Simulation summary

P4̄3m Cu₃TaSe₄(110) on top of F4̄3m CdS(110); r2SCAN+rVV10 with HSE06 band edges; band offset VBM(Cu₃TaSe₄) − VBM(CdS): 1.28 eV; band offset CBM(Cu₃TaSe₄) − CBM(CdS): 1.57 eV
Fd3̄m ZnAl₂O₄(111) on top of P6₃/mmc WSe₂(0001); r2SCAN+rVV10 with HSE06 band edges; band offset VBM(ZnAl₂O₄) − VBM(WSe₂): -0.333 eV; band offset CBM(ZnAl₂O₄) − CBM(WSe₂): 4.29 eV
Cmcm NaAlF4(010) on Fd-3m Si(100); r2SCAN+rVV10 with HSE06 band edges; band offset VBM(NaAlF₄) − VBM(Si): -5.16 eV; band offset CBM(NaAlF₄) − CBM(Si): 3.02 eV
R3̄m CuInO₂(011̄2) on top of I4₁/amd HfSiO₄(100); r2SCAN+rVV10 with HSE06 band edges; band offset VBM(CuInO₂) − VBM(HfSiO₄): 2.38 eV; band offset CBM(CuInO₂) − CBM(HfSiO₄): -3.22 eV
Cmc21 Si2N2O(110) on Pnma Sr3SiO(010); r2SCAN+rVV10 with HSE06 band edges; band offset VBM(Si₂N₂O) − VBM(Sr₃SiO): -2.57 eV; band offset CBM(Si₂N₂O) − CBM(Sr₃SiO): 3.39 eV
P4₂/nmc HfO₂(101) on top of P3̄m1 CaZn₂As₂(0001); r2SCAN+rVV10 with HSE06 band edges; band offset VBM(HfO₂) − VBM(CaZn₂As₂): -4.14 eV; band offset CBM(HfO₂) − CBM(CaZn₂As₂): 0.946 eV
Cmcm CsCuO(100) on top of P1̄ HfZrO₄(001) [baddeleyite (001)]; r2SCAN+rVV10 with HSE06 band edges; band offset VBM(CsCuO) − VBM(HfZrO₄): 2.67 eV; band offset CBM(CsCuO) − CBM(HfZrO₄): -0.516 eV
Fm3̄m CaF₂(111) on top of C2/c BiVO₄(110); r2SCAN+rVV10 with HSE06 band edges; band offset VBM(CaF₂) − VBM(BiVO₄): -2.84 eV; band offset CBM(CaF₂) − CBM(BiVO₄): 3.51 eV
Cmcm NaAlF₄(010) on top of P6̄m2 InSe(0001); r2SCAN+rVV10 with HSE06 band edges; band offset VBM(NaAlF₄) − VBM(InSe): -3.95 eV; band offset CBM(NaAlF₄) − CBM(InSe): 4.24 eV
I4/m Ga₂Te₅(121) on top of F4̄3m GaAs(100), fit 4; r2SCAN+rVV10 with HSE06 band edges; band offset VBM(Ga₂Te₅) − VBM(GaAs): -0.466 eV; band offset CBM(Ga₂Te₅) − CBM(GaAs): -0.277 eV
P4̄m2 HgCdTe₂(001) [zincblende (100)] on top of F4̄3m CdTe(100); r2SCAN+rVV10 with HSE06 band edges; band offset VBM(HgCdTe₂) − VBM(CdTe): 0.205 eV; band offset CBM(HgCdTe₂) − CBM(CdTe): -0.654 eV
Pnma GeSe(100) on P42/mnm SnO2(101); r2SCAN+rVV10 with HSE06 band edges; band offset VBM(GeSe) − VBM(SnO₂): 2.74 eV; band offset CBM(GeSe) − CBM(SnO₂): 1.21 eV
Pm3̄m KZnF₃(110) on top of P4̄m2 CdZnTe₂(100) [zincblende (110)], fit 2; r2SCAN+rVV10 with HSE06 band edges; band offset VBM(KZnF₃) − VBM(CdZnTe₂): -3.50 eV; band offset CBM(KZnF₃) − CBM(CdZnTe₂): 1.34 eV
P4/nmm SrTiN₂(001) on top of Fm3̄m CaS(100); r2SCAN+rVV10 with HSE06 band edges; band offset VBM(SrTiN₂) − VBM(CaS): 0.109 eV; band offset CBM(SrTiN₂) − CBM(CaS): -1.37 eV
Pcca BiGaO₃(001) on top of P4/nmm SnO(001); r2SCAN+rVV10 with HSE06 band edges; band offset VBM(BiGaO₃) − VBM(SnO): -2.36 eV; band offset CBM(BiGaO₃) − CBM(SnO): 0.342 eV
Pca2₁ ZrO₂(100) on top of I222 Ag₂BaSnS₄(001); r2SCAN+rVV10 with HSE06 band edges; band offset VBM(ZrO₂) − VBM(Ag₂BaSnS₄): -2.60 eV; band offset CBM(ZrO₂) − CBM(Ag₂BaSnS₄): 1.58 eV